Simulation summary

formula & space group & case & theory & average volume per atom [Å3/atom] \\
\hline
USSe & Pnma & under uniaxial strain of +0.5% in the [100] direction & rVV10 & 22.8 \\